DFT results

With r²SCAN-D4//ωB97X-D3(BJ), we obtain for MoF$_{5}$ + SiH$_{4}$ → Mo(SiH$_{3}$)F$_{4}$ + HF (silylation, gas phase) (remark: not checked against measurements) a ΔH‡ (298 K, doublet path, vs. separated reactants) of 119.0 kJ mol⁻¹. Calculations on the gas-phase reaction Si(NiPr2)(OMe)3 → SiH(OMe)3 + iPrN=CMe2 with CCSD(T)//PBE0-D3(BJ) (remark: not checked against measurements) yield a single-step barrier height in enthalpy at 298 K of 291.5 kJ mol⁻¹. Calculations on the gas-phase reaction BiH2(nPr) → BiH + C3H8 with ωB97M-V//PBE0-D3(BJ) (remark: not checked against measurements; the products need a change of spin) yield a single-step barrier height in enthalpy at 298 K of 147.8 kJ mol⁻¹, a one-step free-energy barrier, ΔG‡, at T = 298 K and p = 1 bar of 146 kJ mol⁻¹, a one-step free-energy barrier, ΔG‡, at T = 500 K and p = 1 bar of 146 kJ mol⁻¹ and a one-step free-energy barrier, ΔG‡, at T = 700 K and p = 1 bar of 145 kJ mol⁻¹. With ωB97M-V//PBE0-D3(BJ), we obtain for the gas-phase reaction SiH2Cl2 → SiCl2 + H2 (remark: this method missed its lab check) a single-step barrier height in enthalpy at 298 K of 306.7 kJ mol⁻¹, a one-step free-energy barrier, ΔG‡, at T = 298 K and p = 1 bar of 305 kJ mol⁻¹, a one-step free-energy barrier, ΔG‡, at T = 500 K and p = 1 bar of 303 kJ mol⁻¹ and a one-step free-energy barrier, ΔG‡, at T = 700 K and p = 1 bar of 302 kJ mol⁻¹. Calculations on the gas-phase reaction SiMe3(NMe2) + H2O → SiMe2(NMe2)(OH) + CH4 with ωB97M-V//PBE0-D3(BJ) (remark: not checked against measurements; the barrier from the reactants' complex may be much higher) yield a one-step activation enthalpy at 298 K relative to the separated reactants of 180.4 kJ mol⁻¹, a single-step activation free energy from separated reactants at 298 K and 1 bar of 232 kJ mol⁻¹, a single-step activation free energy from separated reactants at 500 K and 1 bar of 266 kJ mol⁻¹ and a single-step activation free energy from separated reactants at 700 K and 1 bar of 299 kJ mol⁻¹. With r²SCAN-D4//ωB97X-D3(BJ), we obtain for the gas-phase reaction CoCp(CO) + Si(OH)(NH2)3 → CoH(OSi(NH2)3)Cp(CO) (second reactant: a molecular model of a silanol on nitride; surface modeled: silicon nitride) (remark: not checked against measurements) an enthalpic barrier at 298 K from infinitely separated reactants along the singlet reaction path of 40.4 kJ mol⁻¹. With CCSD(T)//PBE0-D3(BJ), we obtain for the gas-phase reaction W(OMe)6 + H2O → W(OH)(OMe)5 + MeOH (remark: not checked against measurements; the barrier from the reactants' complex may be much higher) a one-step activation enthalpy at 298 K relative to the separated reactants of 59.7 kJ mol⁻¹. With PBE0-D3(BJ), we obtain for the gas-phase reaction Ti(C5Me5)(OMe)3 + H2 → Ti(C5Me5)H(OMe)2 + MeOH (remark: not checked against measurements) a one-step activation enthalpy at 298 K relative to the separated reactants of 120.1 kJ mol⁻¹ and an Eyring activation entropy of one step at 298 K and 1 bar, with separated reactants as reference of -131 J/(mol K). With ωB97M-V//ωB97X-D3(BJ), we obtain for the gas-phase reaction Hf(CH3)2Cp2 + SiF(OH)(OSiH3)2 → Hf(OSiF(OSiH3)2)(CH3)2Cp + CpH (second reactant: a molecular model of a silanol beside a fluoride; surface modeled: silica) (remark: not checked against measurements; part of the path wasn't followed, so the barrier may be higher) an enthalpic barrier at 298 K from infinitely separated reactants along the singlet reaction path of 55.7 kJ mol⁻¹. With CCSD(T)//ωB97X-D3(BJ), we obtain for the gas-phase reaction CH3CH2SH + cyclo[NHSiH2NHSiH2] → CH3CH2SSiH2NHSiH2NH2 (second reactant: a molecular model of a silazane ring of two Si; surface modeled: silicon nitride) (remark: not checked against measurements; a structure keeps a stray imaginary mode) an enthalpic barrier at 298 K from infinitely separated reactants along the singlet reaction path of 95.1 kJ mol⁻¹. With PBE0-D3(BJ), we obtain for the gas-phase reaction Al(iPr-amd)(CH3)2 → Al(CH3)3 + CH3CH(CH3)NCNCH(CH3)CH3 (iPr-amd: N,N'-diisopropylacetamidinate) (remark: the same calculation in ωB97M-V missed its lab check on main-group barriers; the saddle lies below the separated products; a bond opens before this saddle, over an unknown barrier) an activation enthalpy of an individual reaction step at 298 K of 245.6 kJ mol⁻¹ and an entropy change on activation at 298 K and 1 bar, one step of 5 J/(mol K). Calculations on the gas-phase reaction NH3 + cyclo[OSiH2OSiH2] → NH2SiH2OSiH2OH (second reactant: a molecular model of a siloxane ring of two Si; surface modeled: silica) with r²SCAN-D4//ωB97X-D3(BJ) (remark: not checked against measurements) yield an enthalpic barrier at 298 K from infinitely separated reactants along the singlet reaction path of 29.5 kJ mol⁻¹. Calculations on the gas-phase reaction SeH(OH) → Se + H2O with PBE0-D3(BJ) (remark: not checked against measurements; the products need a change of spin) yield a single-step barrier height in enthalpy at 298 K of 173.4 kJ mol⁻¹ and a single-step entropy of the transition state relative to the reactants at 298 K and 1 bar of -2 J/(mol K). With ωB97M(2)//PBE0-D3(BJ), we obtain for the gas-phase reaction ZnMe(NiPr2) → ZnHMe + iPrN=CMe2 (remark: not checked against measurements) a single-step barrier height in enthalpy at 298 K of 166.3 kJ mol⁻¹. Calculations on the gas-phase reaction VI4 + H2O → VI3(OH) + HI with ωB97M-V//PBE0-D3(BJ) (remark: not checked against measurements; the barrier from the reactants' complex may be much higher) yield a one-step activation enthalpy at 298 K relative to the separated reactants of 44.5 kJ mol⁻¹, a single-step activation free energy from separated reactants at 298 K and 1 bar of 82 kJ mol⁻¹, a single-step activation free energy from separated reactants at 500 K and 1 bar of 109 kJ mol⁻¹ and a single-step activation free energy from separated reactants at 700 K and 1 bar of 136 kJ mol⁻¹. Calculations on the gas-phase reaction SiH3(NMe2) + NH3 → SiH2(NH2)(NMe2) + H2 with CCSD(T)//PBE0-D3(BJ) (remark: not checked against measurements; the barrier from the reactants' complex may be much higher) yield a one-step activation enthalpy at 298 K relative to the separated reactants of 153.2 kJ mol⁻¹. Calculations on the gas-phase reaction Si(CH3)3(OCH3) + SiF(OH)(OSiH3)2 → Si(CH3)3(OSiF(OSiH3)2) + CH3OH (second reactant: a molecular model of a silanol beside a fluoride; surface modeled: silica) with r²SCAN-D4//ωB97X-D3(BJ) (remark: not checked against measurements) yield an enthalpic barrier at 298 K from infinitely separated reactants along the singlet reaction path of 84.4 kJ mol⁻¹. Calculations on the gas-phase reaction BBr$_{3}$ + CH$_{3}$OH → BBr$_{2}$OCH$_{3}$ + HBr with PBE0-D3(BJ)//ωB97X-D3(BJ) (remark: the same calculation in ωB97M-V missed its lab check on activation energies) yield an enthalpic barrier at 298 K from infinitely separated reactants along the singlet reaction path of 1.5 kJ mol⁻¹. With r²SCAN-D4//ωB97X-D3(BJ) (ωB97X-V for some structures), we obtain for MoCl$_{4}$ + SiH$_{2}$Cl$_{2}$ → Mo(SiHCl$_{2}$)Cl$_{3}$ + HCl (silylation, gas phase) (remark: not checked against measurements) a 298 K activation enthalpy for the triplet channel measured from the separated-reactant asymptote of 124.8 kJ mol⁻¹. Calculations on the gas-phase reaction MoCpMe(CO)3 + SiH4 → MoCpH(CO)3 + SiH3Me with CCSD(T)//PBE0-D3(BJ) (remark: not checked against measurements; oxidative addition wasn't searched) yield a one-step activation enthalpy at 298 K relative to the separated reactants of 203.2 kJ mol⁻¹. With PBE0-D3(BJ)//ωB97X-D3(BJ), we obtain for CuCl + SiHCl$_{3}$ → Cu(SiCl$_{3}$) + HCl (silylation, gas phase) (remark: not checked against measurements) an enthalpic barrier at 298 K from infinitely separated reactants along the singlet reaction path of 76.2 kJ mol⁻¹. Calculations on the gas-phase reaction Ir(hfac)(CO)2 → Ir(CF3)(CO)2 + CF3C(O)CHCO (hfac: hexafluoroacetylacetonate) with CCSD(T)//PBE0-D3(BJ) (remark: the same calculation in ωB97M-V missed its lab check on main-group barriers; the saddle lies below the separated products; a bond opens before this saddle, over an unknown barrier) yield an activation enthalpy of an individual reaction step at 298 K of 255.9 kJ mol⁻¹. Calculations on the gas-phase reaction MoOF4 + cyclo[NHSiH2NHSiH2] → MoO(NHSiH2NHSiH2F)F3 (second reactant: a molecular model of a silazane ring of two Si; surface modeled: silicon nitride) with PBE0-D3(BJ)//ωB97X-D3(BJ) (remark: not checked against measurements; a structure keeps a stray imaginary mode) yield an enthalpic barrier at 298 K from infinitely separated reactants along the singlet reaction path of -37.4 kJ mol⁻¹. With r²SCAN-D4//ωB97X-D3(BJ), we obtain for the formation of SiH(CH$_{2}$)(CH$_{3}$)$_{2}$ and OH from SiH(CH$_{3}$)$_{3}$ and a free O atom via gas-phase abstraction (remark: the same calculation in ωB97M-V missed its lab check on activation energies) a 298 K activation enthalpy for the triplet channel measured from the separated-reactant asymptote of -22.6 kJ mol⁻¹.